According to r²SCAN + harmonic transition-state theory, an O vacancy near the interface of amorphous Al2O3 on amorphous InGaZnO4 (1.6 Å into the amorphous InGaZnO4 from interface 2, total charge +1, reaction: H in the O vacancy → the vacancy + H on a nearby anion) (remark: one path at one site in one model; the products have a lower arrangement; only H's modes are counted; no tunnelling; not checked against measurements) has a factor by which the reverse reaction is faster with hydrogen than with deuterium at 125 °C of 5.0 and a factor by which the reverse reaction is faster with hydrogen than with deuterium at 400 °C of 2.7.
At the r²SCAN + harmonic transition-state theory level, an O vacancy near the interface of amorphous Al2O3 on amorphous InGaZn4O7 (1.3 Å into the amorphous Al2O3 from interface 2, total charge +1, reaction: H in the O vacancy → the vacancy + H on a nearby anion) (remark: one path at one site in one model; the products have a lower arrangement; only H's modes are counted; no tunnelling; not checked against measurements) shows a factor by which the reverse reaction is faster with hydrogen than with deuterium at 125 °C of 3.9 and a factor by which the reverse reaction is faster with hydrogen than with deuterium at 400 °C of 2.3.
According to r²SCAN + harmonic transition-state theory, an O vacancy near the amorphous-Al$_2$O$_3$/bixbyite-In$_2$O$_3$(001) interface (2.4 Å into the bixbyite In2O3 from interface 1, total charge +1, reaction: H in the O vacancy → the vacancy + H on a nearby anion) (remark: one path at one site in one model; the products have a lower arrangement; only H's modes are counted; no tunnelling; not checked against measurements) has a factor by which the reverse reaction is faster with hydrogen than with deuterium at 125 °C of 4.6 and a factor by which the reverse reaction is faster with hydrogen than with deuterium at 400 °C of 2.5.
According to r²SCAN + harmonic transition-state theory, V_O defect in the interface region of Al$_2$O$_3$ on Al$_{0.25}$Ga$_{0.75}$N(0001) (1.1 Å into the amorphous Al2O3 from interface 2, the N face, (000-1), of Al0.25Ga0.75N against Al2O3, total charge +1, reaction: H in the O vacancy → the vacancy + H on a nearby anion) (remark: one path at one site in one model; the products have a lower arrangement; only H's modes are counted; no tunnelling; not checked against measurements) has a factor by which the reverse reaction is faster with hydrogen than with deuterium at 125 °C of 4.7 and a factor by which the reverse reaction is faster with hydrogen than with deuterium at 400 °C of 2.6.
At the r²SCAN + harmonic transition-state theory level, an interfacial Si dangling bond (O₂Si back-bonds) at the Si(110)/SiO$_2$ interface (1.4 Å into the amorphous SiO2 from interface 1, total charge -1, reaction: Si-H + H in a bond of the channel → bare Si + H2) (remark: one path at one site in one model; the bonds that change differ from those named; the products have a lower arrangement; only H's modes are counted; no tunnelling; the same calculation in HSE06 missed its lab check) shows a factor by which the reverse reaction is faster with hydrogen than with deuterium at 125 °C of 3.6 and a factor by which the reverse reaction is faster with hydrogen than with deuterium at 400 °C of 2.5.
According to r²SCAN + harmonic transition-state theory, a Ga dangling bond (backed by two As and one O) near the interface of Al2O3 on Ga-terminated GaAs(001) (0.5 Å into the GaAs from interface 2, the lower cation-terminated (001) face of GaAs against Al2O3, total charge 0, reaction: Ga• + H2O → Ga-OH + H) (remark: one path at one site in one model; the released atom ends up bonded, not free; the products have a lower arrangement; only H's modes are counted; no tunnelling; not checked against measurements) has a factor by which the reverse reaction is faster with hydrogen than with deuterium at 125 °C of 2.0 and a factor by which the reverse reaction is faster with hydrogen than with deuterium at 400 °C of 1.6.
According to r²SCAN + harmonic transition-state theory, near-interfacial V_O in an amorphous HfO$_2$/In$_2$O$_3$ bilayer, both layers amorphous (0.3 Å into the amorphous In2O3 from interface 2, total charge +1, reaction: H in the O vacancy → the vacancy + H on a nearby anion) (remark: one path at one site in one model; the products have a lower arrangement; only H's modes are counted; no tunnelling; not checked against measurements) has a factor by which the reverse reaction is faster with hydrogen than with deuterium at 125 °C of 5.1 and a factor by which the reverse reaction is faster with hydrogen than with deuterium at 400 °C of 2.6.
According to r²SCAN + harmonic transition-state theory, V_O defect in the interface region of Al$_2$O$_3$ on GaN(0001) (0.8 Å into the amorphous Al2O3 from interface 1, the Ga face, (0001), of GaN against Al2O3, total charge +1, reaction: H in the O vacancy → the vacancy + H on a nearby anion) (remark: one path at one site in one model; the products have a lower arrangement; only H's modes are counted; no tunnelling; not checked against measurements) has a factor by which the reverse reaction is faster with hydrogen than with deuterium at 125 °C of 4.8 and a factor by which the reverse reaction is faster with hydrogen than with deuterium at 400 °C of 2.7.
At the r²SCAN + harmonic transition-state theory level, threefold-coordinated Si atom bonded to two Si and one O, close to the interface of HfO$_2$/SiO$_2$ on Si(001) (0.5 Å into the Si from interface 4, the lower (001) face of Si against SiO2, total charge 0, reaction: Si-H + H2O → Si-OH + H2) (remark: one path at one site in one model; more than one step, with one saddle converged; the products have a lower arrangement; only H's modes are counted; no tunnelling; not checked against measurements) shows a factor by which the reverse reaction is faster with hydrogen than with deuterium at 125 °C of 2.2 and a factor by which the reverse reaction is faster with hydrogen than with deuterium at 400 °C of 2.0.
According to r²SCAN + harmonic transition-state theory, a C DB (C3≡C•, central C on a top-layer Si site) near the SiO$_2$/4H-SiC interface (polar faces, model 4) (0.9 Å into the 4H-SiC from interface 1, the Si face, (0001), of 4H-SiC against SiO2, total charge 0, reaction: C-H + H2O → C-OH + H2) (remark: one path at one site in one model; the products have a lower arrangement; only H's modes are counted; no tunnelling; not checked against measurements) has a factor by which the reverse reaction is faster with hydrogen than with deuterium at 125 °C of 1.6 and a factor by which the reverse reaction is faster with hydrogen than with deuterium at 400 °C of 1.6.
At the r²SCAN+rVV10 + harmonic transition-state theory level, an O vacancy near the interface of amorphous HfO2 on monolayer MoS2 (1.1 Å into the amorphous HfO2 from interface 1, total charge +2, reaction: H in the O vacancy + H on a nearby anion → the vacancy + H2) (remark: one path at one site in one model; may include a change elsewhere in the stack; only H's modes are counted; no tunnelling; not checked against measurements) shows a factor by which the reverse reaction is faster with hydrogen than with deuterium at 125 °C of 2.7 and a factor by which the reverse reaction is faster with hydrogen than with deuterium at 400 °C of 2.2.
According to r²SCAN + harmonic transition-state theory, regular Hf-O bonding site near the all-amorphous interface of HfO$_2$ on Al$_2$O$_3$ (1.3 Å into the amorphous HfO2 from interface 1, total charge 0, reaction: Hf-O + H2 → Hf-H + H-O) (remark: one path at one site in one model; the bonds that change differ from those named; only H's modes are counted; no tunnelling; not checked against measurements) has a factor by which the reverse reaction is faster with hydrogen than with deuterium at 125 °C of 3.0 and a factor by which the reverse reaction is faster with hydrogen than with deuterium at 400 °C of 2.1.
At the r²SCAN + harmonic transition-state theory level, Si dangling bond back-bonded to two Si and one O near the Al$_2$O$_3$/Si(001) interface (0.6 Å into the Si from interface 1, the upper (001) face of Si against Al2O3, total charge 0, reaction: Si• + H2O → Si-OH + H) (remark: one path at one site in one model; the released atom ends up bonded, not free; an end point may not be fully relaxed; more than one step, with one saddle converged; only H's modes are counted; no tunnelling; not checked against measurements) shows a factor by which the reverse reaction is faster with hydrogen than with deuterium at 125 °C of 2.3 and a factor by which the reverse reaction is faster with hydrogen than with deuterium at 400 °C of 1.8.
According to r²SCAN + harmonic transition-state theory, near-interfacial V_O in an amorphous HfO$_2$/SiO$_2$ bilayer, both layers amorphous (0.8 Å into the amorphous SiO2 from interface 1, total charge +2, reaction: H in the O vacancy + H on a nearby anion → the vacancy + H2) (remark: one path at one site in one model; an end point may not be fully relaxed; may include a change elsewhere in the stack; more than one step, with one saddle converged; the products have a lower arrangement; only H's modes are counted; no tunnelling; not checked against measurements) has a factor by which the reverse reaction is faster with hydrogen than with deuterium at 125 °C of 1.2 and a factor by which the reverse reaction is faster with hydrogen than with deuterium at 400 °C of 1.4.
At the r²SCAN + harmonic transition-state theory level, trivalent Si center back-bonded to two N atoms and one O atom near the Si(001)/Si$_4$O$_5$N$_2$ interface (4.1 Å into the amorphous Si4O5N2 from interface 1, total charge 0, reaction: Si-F + H2O → Si-OH + HF) (remark: one path at one site in one model; an end point may not be fully relaxed; the path dips below its end; the products have a lower arrangement; only H's modes are counted; no tunnelling; not checked against measurements) shows a factor by which the reverse reaction is faster with hydrogen than with deuterium at 125 °C of 3.2 and a factor by which the reverse reaction is faster with hydrogen than with deuterium at 400 °C of 2.2.
According to r²SCAN + harmonic transition-state theory, a Si dangling bond (backed by one Ge, one O and one Si) near the interface of HfO2/SiO2 on Si0.75Ge0.25(001) strained to Si (0.6 Å into the Si0.75Ge0.25 from interface 1, the upper (001) face of Si0.75Ge0.25 against SiO2, total charge +1, reaction: Si-H + H on an anion → bare Si + H2) (remark: one path at one site in one model; only H's modes are counted, with one too many at the saddle; no tunnelling; the same calculation in HSE06 missed its lab check) has a factor by which the reverse reaction is faster with hydrogen than with deuterium at 125 °C of 1.1 and a factor by which the reverse reaction is faster with hydrogen than with deuterium at 400 °C of 1.2.
At the r²SCAN + harmonic transition-state theory level, regular O site near the interface between amorphous In$_3$GaZn$_2$O$_8$ and amorphous HfO$_2$ on top of it (0.4 Å into the amorphous HfO2 from interface 1, total charge +1, reaction: O-H → H on another O, sought towards the channel's middle) (remark: one path at one site in one model; only H's modes are counted, with one too many at the saddle; no tunnelling; not checked against measurements) shows a factor by which the reverse reaction is faster with hydrogen than with deuterium at 125 °C of 1.9 and a factor by which the reverse reaction is faster with hydrogen than with deuterium at 400 °C of 1.4.
At the r²SCAN + harmonic transition-state theory level, a Si dangling bond (backed by three O) near the interface of SiO2 on Si0.75Ge0.25(001) strained to Si (3.6 Å into the amorphous SiO2 from interface 2, total charge 0, reaction: Si-H + H2O → Si-OH + H2) (remark: one path at one site in one model; the products have a lower arrangement; only H's modes are counted; no tunnelling; not checked against measurements) shows a factor by which the reverse reaction is faster with hydrogen than with deuterium at 125 °C of 1.7 and a factor by which the reverse reaction is faster with hydrogen than with deuterium at 400 °C of 1.8.
According to r²SCAN + harmonic transition-state theory, near-interfacial V_O in an amorphous Al$_2$O$_3$/InGa$_3$Zn$_2$O$_8$ bilayer, both layers amorphous (1.7 Å into the amorphous InGa3Zn2O8 from interface 2, total charge +2, reaction: H in the O vacancy + H on a nearby anion → the vacancy + H2) (remark: one path at one site in one model; may include a change elsewhere in the stack; only H's modes are counted, with one too many at the saddle; no tunnelling; not checked against measurements) has a factor by which the reverse reaction is faster with hydrogen than with deuterium at 125 °C of 0.6 and a factor by which the reverse reaction is faster with hydrogen than with deuterium at 400 °C of 0.9.
At the r²SCAN + harmonic transition-state theory level, an As dangling bond (backed by one Al, one Ga and one In) near the interface of Al2O3 on As-terminated In0.5Ga0.5As(001) (1.0 Å into the In0.5Ga0.5As from interface 2, the lower As-terminated (001) face of In0.5Ga0.5As against Al2O3, total charge 0, reaction: As-H + HF → As-F + H2) (remark: one path at one site in one model; an end point may not be fully relaxed; more than one step, with one saddle converged; only H's modes are counted, with one too many at the saddle; no tunnelling; not checked against measurements) shows a factor by which the reverse reaction is faster with hydrogen than with deuterium at 125 °C of 1.0 and a factor by which the reverse reaction is faster with hydrogen than with deuterium at 400 °C of 1.0.
According to r²SCAN + harmonic transition-state theory, a dangling bond on an N atom bonded to two Ga and one Al, near SiO$_2$/polar-Al$_{0.25}$Ga$_{0.75}$N interfaces (0.8 Å into the Al0.25Ga0.75N from interface 2, the N face, (000-1), of Al0.25Ga0.75N against SiO2, total charge 0, reaction: N• + H2 → N-H + H) (remark: one path at one site in one model; only H's modes are counted; no tunnelling; not checked against measurements) has a factor by which the reverse reaction is faster with hydrogen than with deuterium at 125 °C of 1.2 and a factor by which the reverse reaction is faster with hydrogen than with deuterium at 400 °C of 1.2.
According to r²SCAN + harmonic transition-state theory, a Si dangling bond (backed by three Si, a centre of the Pb family) near the interface of Si$_2$N$_2$O layer on Si(001) (0.8 Å into the Si from interface 1, total charge 0, reaction: Si• + H2 → Si-H + H) (remark: one path at one site in one model; the released atom ends up bonded, not free; an end point may not be fully relaxed; more than one step, with one saddle converged; the products have a lower arrangement; only H's modes are counted; no tunnelling; the same calculation in HSE06 missed its lab check) has a factor by which the reverse reaction is faster with hydrogen than with deuterium at 125 °C of 3.2 and a factor by which the reverse reaction is faster with hydrogen than with deuterium at 400 °C of 2.0.
According to r²SCAN + harmonic transition-state theory, a Ge dangling bond (backed by two Si and one Ge) near the interface of SiO2 on relaxed Si0.25Ge0.75(001) (1.4 Å into the Si0.25Ge0.75 from interface 1, total charge +1, reaction: Ge-H + H in a bond of the channel → bare Ge + H2) (remark: one path at one site in one model; only H's modes are counted; no tunnelling; the same calculation in HSE06 missed its lab check) has a factor by which the reverse reaction is faster with hydrogen than with deuterium at 125 °C of 3.1 and a factor by which the reverse reaction is faster with hydrogen than with deuterium at 400 °C of 2.4.
According to r²SCAN + harmonic transition-state theory, near-interfacial V_O in an amorphous Al$_2$O$_3$/In$_3$GaZn$_2$O$_8$ bilayer, both layers amorphous (1.4 Å into the amorphous Al2O3 from interface 2, total charge +1, reaction: H in the O vacancy → the vacancy + H on a nearby anion) (remark: one path at one site in one model; the products have a lower arrangement; only H's modes are counted; no tunnelling; not checked against measurements) has a factor by which the reverse reaction is faster with hydrogen than with deuterium at 125 °C of 3.5 and a factor by which the reverse reaction is faster with hydrogen than with deuterium at 400 °C of 2.2.
At the r²SCAN + harmonic transition-state theory level, a Ga dangling bond (backed by three N) near the interface of Si3N4 on the polar faces of Al0.25Ga0.75N (0.6 Å into the Al0.25Ga0.75N from interface 1, the metal face, (0001), of Al0.25Ga0.75N against Si3N4, total charge 0, reaction: Ga• + H2O → Ga-OH + H) (remark: one path at one site in one model; the bonds that change differ from those named; a higher saddle may be missing; the products have a lower arrangement; only H's modes are counted; no tunnelling; not checked against measurements) shows a factor by which the reverse reaction is faster with hydrogen than with deuterium at 125 °C of 1.7 and a factor by which the reverse reaction is faster with hydrogen than with deuterium at 400 °C of 1.6.